Relaxed structures from a DFT study of interstitial P in Zn2SnO4 (P4122)

They can include metastable forms and reference structures, such as a clean host or a free molecule. Learned potentials proposed many of the starting structures, and made any amorphous part.

A periodic cell (O64PSn16Zn32, charge +1), relaxed in r2SCAN with forces of up to 0.54 eV/Å left:
113
Lattice="6.133 6.133 -8.6148 6.133 -6.133 -8.6148 -6.133 6.133 -8.6148" pbc="T T T"
Zn 4.791 6.13 -23.706
O 4.571 3.281 -21.635
O 4.578 6.033 -21.622
Zn 6.146 4.757 -21.544
O 7.72 3.264 -21.444
Zn 4.602 7.377 -20.262
O 2.941 4.586 -19.489
Sn 7.584 3.073 -19.378
O 6.191 4.539 -19.426
O 2.935 1.617 -19.281
O 9.102 1.625 -19.281
O 2.952 7.756 -19.278
Zn 4.57 4.574 -18.303
O 7.713 2.94 -17.306
O 1.59 2.952 -17.332
O 1.583 6.208 -17.304
O 1.571 9.048 -17.283
O 1.551 0.101 -17.232
O 4.571 0.092 -17.159
O 10.68 0.082 -17.177
Zn 6.143 1.383 -17.237
Sn 3.057 1.462 -17.218
Sn 9.198 1.465 -17.195
O 4.578 2.928 -17.155
O 4.573 6.194 -17.182
Zn 0.01 7.495 -17.22
Sn 3.075 7.569 -17.218
Zn 1.608 4.58 -16.222
O -0.108 4.658 -15.251
O -0.012 1.564 -15.211
O 3.236 1.594 -15.159
O 3.257 7.718 -15.163
Zn 4.799 0.032 -15.071
O 6.121 1.594 -15.126
O 9.381 1.616 -15.126
Sn -1.361 3.066 -15.095
Sn 4.727 3.078 -15.087
Zn 4.78 6.143 -15.066
O -0.041 7.655 -15.103
Sn -1.422 9.183 -15.069
O 3.219 -1.575 -15
O 6.099 -1.547 -15.034
O 3.214 4.564 -15.013
O 6.093 4.582 -15.024
O -0.049 10.683 -15.035
Zn 1.659 7.915 -14.085
Zn 1.566 1.549 -14.019
Zn 7.729 1.637 -13.951
Zn 0.072 5.742 -13.556
O -1.792 6.558 -13.204
O 4.556 -2.905 -13.008
Sn 9.183 -1.416 -12.961
O 4.59 -0.038 -12.994
O -1.015 2.679 -12.961
O 4.593 3.23 -13.019
Sn 3.076 4.697 -12.955
O 4.577 6.069 -12.972
Sn 3.083 -1.39 -12.932
Zn 6.145 -1.349 -12.922
O 1.569 -0.047 -12.863
O 7.711 -0.021 -12.871
Zn 6.13 4.742 -12.918
O 1.756 6.273 -12.89
O 7.709 -2.899 -12.847
O 1.719 3.147 -12.838
O 7.772 3.281 -12.786
Sn -3.109 4.958 -12.783
P -0.836 4.129 -12.345
Zn 4.624 1.584 -11.884
Zn -1.566 7.866 -11.788
O 2.937 -1.564 -10.857
O 2.808 4.606 -10.863
Sn 7.583 -3.042 -10.779
O 6.206 -1.547 -10.831
Zn 7.528 0.021 -10.777
Sn 1.482 2.971 -10.831
O -0.327 4.144 -10.831
O 6.097 4.555 -10.813
Zn 1.553 6.224 -10.816
O 6.177 -4.517 -10.703
Zn 1.431 -0.073 -10.722
O 2.992 1.574 -10.719
O 6.207 1.568 -10.717
Sn 7.529 3.096 -10.741
O -3.408 4.69 -10.654
O 0.109 7.647 -10.75
O 0.138 1.453 -10.644
Zn 4.592 -1.558 -9.712
Zn 4.522 4.596 -9.663
Zn -1.851 4.573 -9.475
O 1.573 2.978 -8.776
Sn 3.063 1.5 -8.676
O 1.569 6.203 -8.721
Zn 6.12 -4.717 -8.634
O 1.621 0.056 -8.63
O 4.54 0.097 -8.629
Zn 0.031 1.351 -8.582
O 4.539 -3.177 -8.533
O -1.579 2.917 -8.503
O 4.575 2.943 -8.534
Zn 1.578 4.598 -7.562
Zn 1.585 -1.567 -7.506
Zn -4.576 4.593 -7.54
Zn 4.44 -0.012 -6.642
O 3.139 1.655 -6.632
O -0.042 1.582 -6.524
Sn -1.401 3.087 -6.451
O 3.214 4.563 -6.409
O 3.239 -1.636 -6.256
Zn 1.563 1.607 -5.387
O 1.457 0.033 -4.213
Zn -1.541 1.572 -3.26
Zn 1.233 0.009 -2.066

A periodic cell (O64PSn16Zn32, charge +3), relaxed in r2SCAN with forces of up to 0.27 eV/Å left:
113
Lattice="6.133 6.133 -8.6148 6.133 -6.133 -8.6148 -6.133 6.133 -8.6148" pbc="T T T"
Zn 4.722 6.162 -23.603
O 4.611 3.249 -21.628
O 4.548 6.065 -21.616
O 7.625 3.287 -21.515
Zn 6.074 4.794 -21.432
Zn 4.519 7.677 -20.471
Sn 7.496 3.141 -19.452
O 2.91 4.551 -19.464
O 8.992 1.703 -19.361
O 6.13 4.612 -19.41
O 2.905 1.577 -19.307
O 6.094 1.658 -19.331
O 2.928 7.667 -19.289
Zn 4.519 4.607 -18.268
O 1.528 0.086 -17.292
Zn 6.027 1.541 -17.27
Sn 9.181 1.724 -17.323
O 1.594 2.956 -17.325
O 7.602 2.978 -17.343
O 1.553 6.195 -17.282
O 1.56 9.09 -17.336
O 4.592 0.092 -17.197
Sn 3.065 1.443 -17.236
Zn 0.089 1.539 -17.218
Sn 3.038 7.578 -17.207
O 4.512 2.965 -17.122
O 4.517 6.189 -17.125
Zn 1.567 4.597 -16.156
Zn 7.631 4.609 -16.095
O -0.232 10.75 -15.564
O 9.361 1.521 -15.29
O -0.089 1.538 -15.192
O 3.193 1.583 -15.162
O 6.082 1.582 -15.194
Zn 4.777 0.011 -15.094
Sn -1.436 3.069 -15.079
Zn -1.388 6.108 -15.084
O -0.071 7.675 -15.096
O 3.172 7.719 -15.134
Sn -1.454 9.141 -15.054
O 6.057 -1.583 -15.001
O 3.227 -1.544 -14.995
Sn 4.674 3.071 -15.041
O -0.056 4.543 -15.027
O 3.183 4.56 -14.974
O 6.036 4.569 -14.973
Zn 4.722 6.134 -15.039
O 9.338 -1.605 -14.94
Zn 7.68 1.54 -14.032
Zn 1.56 1.57 -14.016
Zn 1.544 7.721 -14.001
O 4.509 -2.897 -12.991
O 4.543 -0.019 -12.99
O -1.584 3.172 -13.03
O 4.516 3.236 -12.957
Zn -0.03 4.721 -12.969
O -1.58 6.062 -12.996
Sn 3.042 -1.384 -12.939
Sn 9.174 -1.445 -12.897
Zn 6.099 -1.34 -12.908
O 1.494 -0.057 -12.923
O 7.697 -0.057 -12.892
O 7.714 3.177 -12.875
Sn 3.047 4.727 -12.933
Zn 6.099 4.745 -12.875
O 1.536 6.075 -12.888
O 4.537 6.076 -12.913
O 7.713 -2.95 -12.847
O 1.591 3.233 -12.795
Zn -1.645 7.696 -11.903
Zn 4.565 1.577 -11.816
Zn 1.08 6.243 -10.975
O 6.183 -1.562 -10.852
O 2.878 -1.528 -10.872
O -3.181 4.523 -10.874
Sn 7.547 -3.064 -10.791
Zn 1.363 0.001 -10.757
Zn 7.507 -0.009 -10.769
Sn 1.288 2.984 -10.776
Sn 7.614 3.011 -10.82
O 6.272 4.544 -10.766
O 0.014 4.554 -10.829
O 6.169 -4.566 -10.666
O -0.025 1.488 -10.734
O 2.872 1.609 -10.691
O 6.198 1.551 -10.724
O 2.793 4.673 -10.69
Zn 4.565 -1.507 -9.77
Zn -1.599 4.559 -9.66
P 2.963 5.05 -9.135
Zn 5.578 4.411 -8.999
O 4.213 6.055 -9.004
O 1.779 6.153 -8.895
O 1.538 0.007 -8.674
O 1.432 2.763 -8.708
O 4.624 -3.167 -8.565
Zn -0.051 1.294 -8.588
Zn 6.113 1.298 -8.622
Sn 3.036 1.366 -8.626
O 4.531 0.001 -8.547
O 4.6 2.758 -8.509
O -1.614 2.93 -8.5
Zn -4.434 4.599 -7.545
Zn 1.536 4.141 -7.297
O -0.088 1.558 -6.475
O 3.15 1.577 -6.55
O 3.187 -1.621 -6.391
Sn -1.462 3.048 -6.431
Zn 1.526 1.512 -5.355
Sn 3.054 -1.451 -4.318
O 1.545 -0.093 -4.243
Zn -1.562 1.591 -3.226
Zn 1.412 0.008 -2.18

A periodic cell (O160PSn40Zn80, charge +5), relaxed in r2SCAN:
281
Lattice="6.133 12.266 -8.6148 6.133 12.266 8.6148 12.266 -6.133 -8.6148" pbc="T T T"
Zn 17.007 6.107 -15.083
O 18.34 7.791 -15.123
O 16.809 3.197 -12.995
O 16.822 6.069 -12.99
O 16.802 9.319 -13.034
Sn 15.325 4.686 -12.923
O 19.887 9.465 -12.868
O 13.824 6.049 -12.842
O 13.825 9.291 -12.818
Zn 18.206 10.74 -12.719
Zn 16.811 7.626 -11.811
Zn 13.635 0.028 -10.982
O 12.322 1.535 -10.77
Sn 13.692 3.068 -10.789
O 12.311 4.533 -10.8
O 15.19 4.509 -10.838
Zn 13.628 6.114 -10.755
O 15.193 10.646 -10.834
O 12.332 10.682 -10.823
O 18.449 10.723 -10.773
O 18.495 13.781 -10.769
O 12.31 7.666 -10.693
O 15.181 7.68 -10.671
O 18.451 7.721 -10.739
Sn 13.674 9.162 -10.738
Sn 19.821 9.195 -10.746
O 21.277 13.8 -10.723
O 15.112 1.484 -10.629
Zn 19.745 12.233 -10.543
Zn 10.677 4.63 -9.716
Zn 16.863 4.63 -9.731
Zn 10.718 10.662 -9.694
Zn 16.782 10.698 -9.614
Zn 12.078 1.513 -8.827
O 13.751 2.8 -8.669
O 13.834 6.147 -8.655
O 13.839 9.03 -8.679
O 7.718 9.057 -8.686
O 7.698 12.307 -8.662
O 13.858 12.3 -8.676
O 19.972 15.186 -8.689
Zn 12.261 -4.789 -8.621
Sn 15.392 1.544 -8.601
O 16.841 6.193 -8.553
Zn 12.265 7.489 -8.59
Sn 15.322 7.542 -8.597
Zn 18.392 7.517 -8.608
Sn 9.205 7.562 -8.602
O 10.738 12.292 -8.558
O 16.852 12.338 -8.565
O 19.969 12.349 -8.577
Zn 12.296 13.602 -8.623
Sn 15.336 13.695 -8.614
Zn 18.389 13.681 -8.572
Sn 21.478 13.719 -8.596
O 10.669 0.109 -8.528
O 10.672 2.933 -8.498
O 10.696 6.171 -8.527
O 10.698 9.042 -8.52
O 16.815 9.042 -8.527
O 16.829 15.191 -8.541
O 13.809 0.041 -7.763
Zn 14.378 -1.886 -7.739
Zn 7.652 4.6 -7.535
Zn 13.836 4.572 -7.495
Zn 7.705 10.684 -7.525
Zn 13.821 10.691 -7.532
Zn 19.951 10.696 -7.487
Zn 19.953 16.858 -7.524
O 9.256 1.647 -6.558
O 15.642 1.638 -6.584
O 9.338 13.872 -6.563
Sn 10.711 -3.148 -6.462
Zn 10.315 -0.003 -6.466
O 12.146 1.315 -6.463
Zn 17.033 6.159 -6.453
O 6.075 7.699 -6.507
O 9.339 7.706 -6.534
O 12.205 7.672 -6.503
O 15.475 7.695 -6.528
O 18.344 7.713 -6.516
Sn 4.712 9.201 -6.454
Sn 10.837 9.185 -6.451
Sn 16.954 9.197 -6.457
Zn 10.896 12.223 -6.459
Zn 17.016 12.268 -6.458
O 12.252 13.774 -6.531
O 15.485 13.844 -6.546
O 18.328 13.841 -6.502
O 21.623 13.847 -6.539
Sn 10.935 15.269 -6.46
Sn 16.964 15.345 -6.464
Zn 17.018 18.403 -6.468
O 9.268 -1.654 -6.366
O 12.253 -1.283 -6.405
P 13.016 0.062 -6.412
Sn 10.727 3.125 -6.449
O 12.204 4.473 -6.4
O 15.497 4.549 -6.36
O 9.296 4.584 -6.361
Zn 10.882 6.143 -6.437
O 6.073 10.714 -6.406
O 9.347 10.689 -6.378
O 12.216 10.675 -6.398
O 15.469 10.683 -6.374
O 18.32 10.698 -6.416
O 12.234 16.836 -6.391
O 15.476 16.828 -6.383
O 18.341 16.838 -6.4
O 21.602 16.809 -6.375
Zn 7.697 7.695 -5.38
Zn 13.818 7.701 -5.381
Zn 7.704 13.801 -5.405
Zn 13.866 13.805 -5.377
Zn 19.961 13.838 -5.428
Zn 19.903 19.912 -5.376
Zn 7.582 1.584 -5.328
O 13.819 0.06 -5.08
Zn 14.847 1.776 -4.852
O 10.665 -0.12 -4.395
O 16.694 3.093 -4.408
O 4.55 3.205 -4.389
O 10.663 3.158 -4.412
O 10.699 6.052 -4.36
O 10.684 9.332 -4.386
O 16.835 9.346 -4.378
O 10.703 12.2 -4.373
O 16.84 12.19 -4.354
O 10.721 15.436 -4.379
O 16.815 15.486 -4.392
O 16.823 18.343 -4.358
O 10.52 18.421 -4.374
Sn 9.116 -1.482 -4.258
Zn 6.099 -1.398 -4.292
O 7.685 -0.066 -4.257
Sn 9.177 4.712 -4.282
Zn 6.128 4.766 -4.307
Zn 12.256 4.754 -4.303
Sn 15.347 4.756 -4.279
O 4.552 6.072 -4.341
O 13.818 6.074 -4.256
O 16.869 6.069 -4.35
Sn 9.199 10.827 -4.31
Sn 15.327 10.827 -4.305
Zn 6.138 10.89 -4.314
Zn 12.268 10.873 -4.308
Zn 18.386 10.861 -4.343
O 7.706 12.231 -4.259
O 19.963 12.187 -4.34
Sn 9.255 16.856 -4.311
Sn 15.322 16.979 -4.32
Zn 18.381 17.029 -4.309
Zn 12.278 17.054 -4.324
O 13.812 18.357 -4.257
O 7.695 3.213 -4.21
O 13.855 3.242 -4.181
O 7.687 6.085 -4.24
O 7.698 9.35 -4.227
O 13.848 9.336 -4.224
O 19.966 9.352 -4.238
O 13.835 12.205 -4.243
O 19.979 15.446 -4.22
O 13.836 15.479 -4.245
Zn 16.784 13.83 -3.303
Zn 10.695 1.531 -3.216
Zn 4.582 1.555 -3.24
Zn 4.593 7.69 -3.245
Zn 10.697 7.692 -3.232
Zn 16.839 7.704 -3.235
Zn 10.723 13.768 -3.215
Zn 16.84 19.959 -3.232
Zn 10.785 19.952 -3.089
O 8.975 16.919 -2.288
O 12.284 16.86 -2.261
O 9.055 4.544 -2.229
O 2.877 4.591 -2.208
O 6.198 4.571 -2.209
O 12.295 4.553 -2.221
O 15.197 4.558 -2.216
Zn 7.512 6.144 -2.156
Zn 13.608 6.129 -2.155
Sn 7.56 9.208 -2.159
Sn 13.688 9.194 -2.165
Sn 19.82 9.177 -2.198
O 6.195 10.72 -2.233
O 9.049 10.706 -2.243
O 12.322 10.697 -2.205
O 15.192 10.691 -2.228
Zn 7.513 12.271 -2.162
Zn 13.626 12.254 -2.168
Sn 13.663 15.353 -2.188
O 15.173 16.827 -2.245
Zn 7.494 -0.012 -2.137
O 2.935 1.583 -2.08
O 6.188 1.563 -2.09
O 9.058 1.562 -2.074
Sn 7.563 3.061 -2.142
Sn 13.678 3.09 -2.117
O 6.166 7.709 -2.077
O 9.043 7.713 -2.075
O 12.316 7.694 -2.106
O 15.195 7.711 -2.081
O 18.444 7.701 -2.092
O 18.503 10.748 -2.131
O 12.327 13.831 -2.095
O 9.059 13.899 -2.095
O 15.187 13.872 -2.09
Zn 13.683 18.401 -2.146
O 12.369 19.96 -2.06
O 15.204 19.979 -2.06
Sn 13.726 21.478 -2.135
Zn 4.598 4.564 -1.127
Zn 10.691 4.586 -1.07
Zn 16.849 4.58 -1.069
Zn 10.695 10.708 -1.089
Zn 16.824 10.721 -1.089
Zn 10.72 16.86 -1.067
O 1.554 2.833 -0.13
O 7.703 2.915 -0.075
O 7.685 6.194 -0.059
O 13.813 6.178 -0.071
O 13.837 9.047 -0.095
O 7.704 9.076 -0.088
O 7.692 12.347 -0.078
O 7.712 15.22 -0.088
O 13.814 15.231 -0.112
O 13.838 18.454 -0.059
Sn 3.104 1.357 -0.029
O 4.464 6.176 0.047
Zn 6.152 7.508 -0.015
Zn 12.244 7.512 -0.011
Sn 15.307 7.543 -0.028
Sn 9.193 7.576 -0.004
O 10.684 12.333 0.038
O 13.82 12.329 -0.049
Zn 12.233 13.649 -0.016
Sn 9.194 13.71 -0.009
Sn 15.252 13.745 -0.049
O 10.696 18.473 0.033
Zn 12.29 19.775 0.032
O 4.503 2.952 0.092
O 10.685 6.196 0.052
O 16.834 6.205 0.068
O 4.582 9.12 0.057
O 10.681 9.069 0.082
O 16.802 9.097 0.117
O 10.671 15.216 0.063
O 10.688 21.331 0.079
Zn 13.71 10.68 1.013
Zn 7.73 4.579 1.061
Zn 7.743 10.73 1.053
Zn 4.849 6.145 2.121
O 6.126 7.718 2.076
O 9.339 7.713 2.066
O 12.196 7.7 2.089
O 15.424 7.655 2.06
Sn 4.818 9.274 2.128
Zn 10.866 12.267 2.15
O 12.188 13.837 2.078
O 9.333 13.857 2.056
Sn 10.824 15.341 2.143
Sn 10.82 9.198 2.154
O 9.341 10.7 2.243
O 12.192 10.701 2.219
O 6.138 10.76 2.245
O 9.345 16.827 2.234
O 12.191 16.84 2.215
Zn 10.885 18.407 2.16
O 3.34 4.505 2.269
Zn 7.731 7.721 3.243
Zn 7.698 13.819 3.213
O 10.679 9.338 4.228
O 10.707 12.213 4.249
Sn 9.206 10.844 4.313
Zn 6.181 10.936 4.332
Sn 9.209 16.952 4.295
O 7.694 9.361 4.403
O 7.726 12.239 4.383
O 6.187 10.69 6.399
O 9.069 10.701 6.387
Zn 7.508 12.261 6.466

A periodic cell (O64PSn16Zn32, charge +5), relaxed in r2SCAN with forces of up to 0.22 eV/Å left:
113
Lattice="6.133 6.133 -8.6148 6.133 -6.133 -8.6148 -6.133 6.133 -8.6148" pbc="T T T"
Zn 4.794 6.208 -23.662
O 4.549 3.166 -21.674
O 4.588 6.065 -21.61
Zn 6.142 4.738 -21.522
O 7.687 3.203 -21.443
O 2.903 4.566 -19.461
Sn 7.569 3.077 -19.352
O 6.192 4.569 -19.436
O 2.932 1.553 -19.306
O 6.224 1.566 -19.304
O 9.073 1.593 -19.292
O 2.884 7.602 -19.269
Zn 4.58 4.549 -18.322
O 1.561 2.825 -17.366
O 7.723 0.069 -17.281
O 7.732 2.94 -17.291
O 1.499 8.99 -17.338
O 4.599 0.034 -17.158
Zn 0.018 1.359 -17.239
Sn 3.098 1.365 -17.243
Zn 6.147 1.363 -17.228
Sn 9.203 1.441 -17.222
O 4.46 6.161 -17.174
Sn 3.051 7.595 -17.213
O 10.724 0.086 -17.138
O 4.522 2.933 -17.138
O 1.373 6.093 -16.971
Zn 1.981 4.155 -16.16
P 0.043 6.07 -16.181
Zn 7.687 4.544 -16.14
O 0.043 4.746 -15.382
O 6.091 1.524 -15.151
O 3.199 1.611 -15.173
O 9.362 1.623 -15.157
O -0.082 7.291 -15.22
O 3.167 7.705 -15.173
Zn 4.754 -0.023 -15.081
O -0.029 1.674 -15.137
Sn 4.769 3.031 -15.067
Sn -1.459 3.088 -15.103
Zn 4.774 6.107 -15.072
O -0.042 10.645 -15.055
O 9.298 -1.481 -14.99
O 6.112 4.557 -15.002
O 3.307 4.569 -14.947
Zn 7.699 1.521 -14.057
Zn 1.586 1.543 -13.989
Zn 1.79 7.679 -13.797
O 4.534 -2.948 -13.013
Zn 6.127 -1.402 -12.966
O 4.562 -0.091 -13.003
O 4.58 3.2 -13.003
O -1.467 3.256 -13.043
O 4.569 6.074 -12.965
O 7.715 -2.925 -12.859
Sn 3.054 -1.44 -12.949
Sn 9.191 -1.412 -12.913
O 1.559 -0.065 -12.873
O 7.692 -0.067 -12.922
O 7.784 3.168 -12.889
Sn 3.096 4.679 -12.891
Zn 6.139 4.77 -12.928
O 1.553 6.02 -12.876
O 1.564 3.223 -12.847
Sn -3.044 4.639 -12.848
Zn -0.005 4.771 -12.75
O -1.547 6.058 -12.799
Zn 4.521 1.532 -11.959
Zn -1.51 1.519 -11.851
Zn 4.576 7.687 -11.84
Zn -1.532 7.759 -11.732
O 2.926 -1.559 -10.863
Zn 7.493 -0.002 -10.921
O 6.215 1.548 -10.88
Sn 7.638 3.039 -10.859
Sn 7.583 -3.103 -10.81
O 6.242 -1.562 -10.827
Zn 1.388 -0.016 -10.788
Sn 1.422 3.067 -10.777
O -3.167 4.485 -10.817
O 6.222 4.508 -10.825
O 0.078 4.57 -10.76
O 2.925 4.551 -10.842
O 6.196 -4.582 -10.73
O 0.071 1.545 -10.701
Zn 1.412 6.136 -10.724
O 2.971 1.579 -10.638
Zn 4.587 -1.763 -9.883
Zn 4.569 4.763 -9.794
Zn -1.522 4.564 -9.641
Zn 5.874 2.03 -9.088
O 1.49 2.958 -8.701
O -4.56 6.155 -8.689
O 1.618 0.035 -8.645
Zn -0.07 1.338 -8.646
Sn 2.914 1.527 -8.604
O 4.559 -3.17 -8.529
O 4.953 0.048 -8.526
O -1.616 2.906 -8.536
O 4.396 3.021 -8.513
Zn -4.539 4.584 -7.549
Zn 1.504 4.62 -7.541
O -0.09 1.536 -6.556
O 3.113 1.732 -6.572
Sn -1.442 3.059 -6.466
Sn 4.589 3.229 -6.481
O 3.292 -1.479 -6.36
O -2.94 4.53 -6.395
O -0.074 4.54 -6.409
Zn 4.142 0.282 -5.979
Zn 1.373 1.564 -5.292
O 1.617 -0.085 -4.254
Zn 1.374 -0.017 -2.145

A periodic cell (O64PSn16Zn32, charge +5), relaxed in HSE06:
113
Lattice="6.133 6.133 -8.6148 6.133 -6.133 -8.6148 -6.133 6.133 -8.6148" pbc="T T T"
Zn 4.766 6.129 -23.893
O 6.073 4.628 -23.657
Zn 6.343 4.632 -21.72
O 4.646 3.343 -21.598
O 7.748 3.197 -21.429
Zn 3.726 7.943 -20.886
O 4.602 6.159 -20.726
O 2.786 4.513 -19.511
Sn 7.659 3.034 -19.386
O 6.232 4.855 -19.436
P 5.403 6.149 -19.389
O 2.909 1.605 -19.286
O 9.072 1.571 -19.287
O 6.213 1.661 -19.34
O 2.785 7.785 -19.258
O 4.606 6.142 -18.049
Zn 3.741 4.353 -17.895
O 7.735 2.993 -17.353
O 1.527 0.095 -17.278
O 7.705 0.111 -17.288
Zn 6.12 1.386 -17.259
O 1.675 3.014 -17.338
O 1.735 6.172 -17.282
Sn 3.034 7.694 -17.25
O 1.563 9.108 -17.295
O 4.557 0.048 -17.199
O 10.675 0.107 -17.238
Sn 3.047 1.393 -17.216
Sn 9.193 1.476 -17.225
Zn 0.039 7.514 -17.208
O 4.541 2.876 -17.101
Zn 1.512 4.592 -16.07
O 3.202 1.57 -15.159
O 6.057 1.572 -15.166
O 3.296 7.637 -15.23
Zn 4.762 -0.004 -15.114
O -0.109 1.562 -15.087
O 9.375 1.58 -15.139
Sn -1.436 3.113 -15.102
Sn 4.696 3.053 -15.054
O 6.024 4.602 -15.069
O -0.033 7.742 -15.128
Sn -1.397 9.231 -15.074
O -0.075 4.592 -14.99
O 3.242 4.584 -15.018
Zn -1.371 6.167 -15.042
O 9.428 -1.473 -14.925
Zn 4.765 6.168 -14.879
Zn 7.644 1.571 -14.089
Zn 1.555 1.539 -14.004
Zn 1.581 7.637 -14.008
O -1.592 3.287 -13.054
O 4.569 -2.966 -13.043
Sn 3.154 -1.469 -12.967
O 4.606 -0.07 -12.995
O 4.57 3.226 -13.018
O -1.574 6.116 -12.957
O 7.695 -2.944 -12.86
Sn 9.166 -1.53 -12.905
Zn 6.172 -1.351 -12.947
O 1.637 -0.111 -12.854
O 7.869 -0.006 -12.874
Sn 3.061 4.689 -12.933
Zn -0.013 4.775 -12.898
Zn 6.12 4.756 -12.924
O 1.572 6.053 -12.868
O 4.542 6.058 -12.918
O 7.814 3.145 -12.817
O 1.603 3.172 -12.802
Zn 4.644 1.575 -11.895
Zn -1.568 7.713 -11.809
Zn 4.572 7.681 -11.823
O 2.996 -1.638 -10.879
O 6.177 -1.557 -10.864
O -3.224 4.56 -10.869
O 2.939 4.596 -10.87
O 6.172 4.61 -10.852
Sn 7.486 -3.101 -10.789
Zn 1.95 0.018 -10.773
Zn 7.45 0.016 -10.77
Sn 1.527 3.134 -10.768
Sn 7.486 3.133 -10.752
O 0.08 4.505 -10.815
Zn 1.392 6.15 -10.771
O 6.172 -4.578 -10.69
O 0.108 1.303 -10.728
O 6.177 1.589 -10.677
O 2.998 1.673 -10.661
Zn -1.568 4.584 -9.733
Zn 4.572 4.617 -9.718
Zn 4.643 -1.543 -9.646
O 1.637 0.141 -8.688
O 1.614 2.965 -8.727
Zn 6.121 -4.723 -8.616
Sn 3.155 1.5 -8.573
O -1.484 2.82 -8.559
O 4.569 -3.194 -8.523
O 4.606 0.102 -8.546
O 4.568 2.998 -8.499
Zn 0.21 1.528 -8.436
Zn -4.548 4.623 -7.558
Zn 1.555 -1.508 -7.537
Zn 1.581 4.659 -7.533
O -0.06 1.535 -6.499
O 3.23 1.664 -6.522
Sn -1.395 3.065 -6.469
O 3.202 -1.539 -6.382
O -2.902 4.499 -6.403
O -0.032 4.554 -6.413
Zn 1.585 1.54 -5.368
Sn 3.049 -1.362 -4.324
O 1.528 -0.065 -4.263
Zn 1.39 0.016 -2.156

A periodic cell (O64PSn16Zn32, charge +4, net moment 1 μB), relaxed in HSE06 with forces of up to 0.22 eV/Å left:
113
Lattice="6.133 6.133 -8.6148 6.133 -6.133 -8.6148 -6.133 6.133 -8.6148" pbc="T T T"
Zn 4.748 6.151 -23.759
O 6.069 4.594 -23.679
Zn 6.208 4.758 -21.698
O 4.595 3.261 -21.628
O 4.567 6.057 -21.593
O 7.674 3.244 -21.421
Zn 3.959 7.756 -20.903
O 2.877 4.564 -19.524
Sn 7.687 2.998 -19.401
O 5.984 4.922 -19.364
O 2.959 1.639 -19.266
O 9.089 1.552 -19.284
O 6.193 1.674 -19.337
O 2.872 7.777 -19.299
P 5.268 6.295 -19.188
Zn 4.21 4.149 -18.283
O 4.68 6.231 -17.722
O 7.723 2.989 -17.367
O 1.538 0.075 -17.292
O 7.692 0.104 -17.292
O 1.641 2.967 -17.329
O 1.675 6.218 -17.289
O 1.594 9.101 -17.326
O 4.551 0.043 -17.173
O 10.683 0.102 -17.178
Sn 3.037 1.388 -17.198
Zn 6.124 1.371 -17.227
Sn 9.195 1.458 -17.211
Zn 0.039 7.517 -17.224
Sn 3.045 7.67 -17.242
O 4.577 2.83 -17.078
Zn 1.564 4.591 -16.135
O 9.339 1.619 -15.157
O 3.275 7.644 -15.207
Zn 4.763 0.008 -15.084
O -0.083 1.596 -15.119
O 3.197 1.584 -15.145
O 6.051 1.584 -15.131
Sn -1.431 3.118 -15.116
O 6.024 4.61 -15.071
Zn -1.352 6.154 -15.055
O -0.038 7.729 -15.139
Sn -1.412 9.215 -15.081
O 9.358 -1.566 -15.008
Sn 4.688 3.07 -15.034
O -0.047 4.586 -15.014
O 3.235 4.588 -14.981
Zn 4.753 6.168 -14.879
Zn 1.54 1.565 -13.998
Zn 7.649 1.577 -14.038
Zn 1.553 7.653 -14.004
O -1.601 3.253 -13.056
O 4.52 -2.949 -13.016
Sn 9.181 -1.466 -12.973
Sn 3.094 -1.449 -12.969
O 4.566 -0.072 -12.975
O 4.558 3.23 -12.999
O -1.554 6.078 -12.965
Zn 6.149 -1.357 -12.923
O 7.754 -0.035 -12.875
Zn 0.001 4.748 -12.915
Sn 3.065 4.704 -12.909
Zn 6.139 4.752 -12.913
O 4.559 6.059 -12.905
O 7.708 -2.919 -12.834
O 1.6 -0.075 -12.814
O 1.592 3.189 -12.779
O 7.745 3.204 -12.835
O 1.57 6.069 -12.845
Zn 4.648 1.576 -11.885
Zn -1.567 7.701 -11.871
O 2.956 -1.622 -10.87
O -3.207 4.562 -10.874
Sn 7.543 -3.076 -10.773
O 6.206 -1.558 -10.836
Zn 1.891 0.03 -10.768
Zn 7.481 0.021 -10.774
Sn 7.532 3.12 -10.773
O 0.077 4.508 -10.8
O 2.956 4.605 -10.845
O 6.193 4.599 -10.83
Zn 1.365 6.144 -10.761
O 6.208 -4.561 -10.697
O 0.103 1.354 -10.699
O 6.206 1.593 -10.7
O 2.989 1.667 -10.657
Sn 1.542 3.152 -10.741
Zn 4.648 -1.555 -9.655
Zn -1.574 4.578 -9.708
Zn 4.603 4.623 -9.68
O 1.619 0.136 -8.693
O 1.612 2.954 -8.711
Zn 6.127 -4.729 -8.61
O 4.604 0.085 -8.566
Sn 3.16 1.48 -8.574
O 4.55 -3.194 -8.536
O -1.498 2.852 -8.524
O 4.583 2.964 -8.517
Zn 0.225 1.546 -8.333
Zn -4.579 4.603 -7.567
Zn 1.561 -1.519 -7.533
Zn 1.562 4.645 -7.519
O 3.227 1.616 -6.534
O 3.209 -1.537 -6.386
O -0.074 1.56 -6.422
Sn -1.436 3.079 -6.443
O -2.94 4.513 -6.391
O -0.066 4.556 -6.403
Zn 1.609 1.565 -5.331
Sn 3.058 -1.391 -4.325
O 1.558 -0.057 -4.249
Zn -1.525 1.555 -3.201
Zn 1.393 0.016 -2.156
